We ran SOGGA11 on CH3I (space group P21/c) (remark: doubtful: it includes the strain energy of another functional's geometry) and found that its formation energy is 0.04 eV/atom. When TiHf2TaO8 (space group C222) is calculated with HSE06 (remark: not the ground state; doubtful: it includes the strain energy of another functional's geometry), the formation energy is -3.33 eV/atom. When NbCoPtAl (space group F-43m) is calculated with PBEsol, the formation energy is -0.46 eV/atom. We ran MS2 on LaAuTe2 (space group Pc) (remark: doubtful: it includes the strain energy of another functional's geometry) and found that its formation energy is -0.88 eV/atom. We ran SCAN on BaPbAl4Se4Te4 (space group C222) and found that its formation energy is -0.95 eV/atom. We ran HSE06 on Ag8Cd (space group I4/mmm) and found that its formation energy is -0.03 eV/atom. We ran PBEsol on CaHfN2 (space group I4_1/amd) and found that its formation energy is -1.59 eV/atom. We ran PBEsol on ScPb2TaO6 (space group P2_1/c) and found that its formation energy is -2.43 eV/atom.